First-principles data

Q: What does DFT-PBE give for MnMoGe<sub>2</sub> in P2<sub>1</sub>, no. 4 (+2% biaxial strain in the (001) plane, other dimensions held)?
A: The N(E) within ~0.2 eV of E<sub>F</sub> is 0.562 states/eV per atom, the DOS spin polarization near E<sub>F</sub> is 2.06 %, the largest single-site spin moment (m<sub>max</sub>) is 2.809 Bohr magnetons, the strain energy is 11.41 meV atom⁻¹ and the average in-plane stress (tensile positive) is 6.092 GPa.

Task: estimate the DFT-PBE result for PdZrP<sub>2</sub> in P4/nmm, no. 129 (on the lattice of NiZrP2).
Answer: N(E) within ~0.2 eV of E<sub>F</sub> 0.484 states/eV per atom

Q: What does PBE+SOC give for cubic BaMoO<sub>3</sub>?
A: The N(E) within ~0.2 eV of E<sub>F</sub> is 0.399 states/eV per atom.

Q: What does DFT-PBEsol give for CoAl<sub>7</sub> in Pmmm, no. 47 (+0.5% biaxial strain in the (001) plane)?
A: The N(E) within ~0.2 eV of E<sub>F</sub> is 0.359 states/eV per atom, the strain energy is 0.437 meV atom⁻¹ and the average in-plane stress (tensile positive) is 0.979 GPa.

Q: What does DFT (LDA) give for IrCu<sub>2</sub>Al<sub>6</sub> in P2/m, no. 10 (at 16 GPa)?
A: The N(E) within ~0.2 eV of E<sub>F</sub> is 0.298 states/eV per atom.

Q: What does DFT-PBEsol give for Ti3Co3Ge2Si in P-6 (+2% biaxial strain in the (0001) plane, other dimensions held)?
A: The N(E) within ~0.2 eV of E<sub>F</sub> is 0.864 states/eV per atom, the strain energy is 13.00 meV atom⁻¹ and the average in-plane stress (tensile positive) is 7.646 GPa.

Q: What does WC give for PtNi<sub>3</sub> in Pmmm, no. 47?
A: The N(E) within ~0.2 eV of E<sub>F</sub> is 1.564 states/eV per atom, the DOS spin polarization near E<sub>F</sub> is -72.19 % and the largest single-site spin moment (m<sub>max</sub>) is 0.702 Bohr magnetons.

Task: estimate the PBE+D3(BJ) result for SnMoSe4 in P-6m2.
Answer: N(E) within ~0.2 eV of E<sub>F</sub> 0.298 states/eV per atom

Task: estimate the DFT-PBEsol result for IrCoAl<sub>2</sub> in P4/mmm, no. 123.
Answer: N(E) within ~0.2 eV of E<sub>F</sub> 0.324 states/eV per atom, mean magnitude of the group velocity on the Fermi surface 3.780 10⁵ m/s, DOS spin polarization near E<sub>F</sub> 16.04 % and largest single-site spin moment (m<sub>max</sub>) 0.233 Bohr magnetons

Q: What does PW91 give for Zr<sub>2</sub>SiC<sub>3</sub> in Cm, no. 8?
A: The N(E) within ~0.2 eV of E<sub>F</sub> is 0.411 states/eV per atom.

Q: What does DFT (LDA) give for Pd<sub>5</sub>Ge<sub>2</sub>Si<sub>3</sub> in C2/m, no. 12 (at 2 GPa) (remark: doubtful: the average over energy may be far from the value at the Fermi level itself, and can even change the other way)?
A: The N(E) within ~0.2 eV of E<sub>F</sub> is 0.326 states/eV per atom.

Task: estimate the DFT-PBEsol result for LaSc in P4/mmm.
Answer: N(E) within ~0.2 eV of E<sub>F</sub> 1.084 states/eV per atom and mean magnitude of the group velocity on the Fermi surface 3.949 10⁵ m/s

Task: estimate the vdW-DF-cx result for LaPbAlNbO<sub>6</sub> in F-43m, no. 216 (+2% biaxial strain in the (111) plane, other dimensions held).
Answer: N(E) within ~0.2 eV of E<sub>F</sub> 0.516 states/eV per atom

Task: estimate the DFT-PBEsol result for lutetium nickel borocarbide (LuNi<sub>2</sub>B<sub>2</sub>C) in I4/mmm, no. 139 (+1.5% biaxial strain in the (001) plane).
Answer: N(E) within ~0.2 eV of E<sub>F</sub> 0.476 states/eV per atom, strain energy 4.387 meV atom⁻¹ and average in-plane stress (tensile positive) 4.396 GPa

Q: What does vdW-DF-cx give for InGa<sub>4</sub>PSb<sub>4</sub> in R3m, no. 160?
A: The N(E) within ~0.2 eV of E<sub>F</sub> is 0.063 states/eV per atom.

Q: What does DFT-r2SCAN give for Cu2OSe in P-4m2 (+6.75% shear strain between [100] and [001])?
A: The N(E) within ~0.2 eV of E<sub>F</sub> is 0.435 states/eV per atom and the mean magnitude of the group velocity on the Fermi surface is 4.567 10⁵ m/s.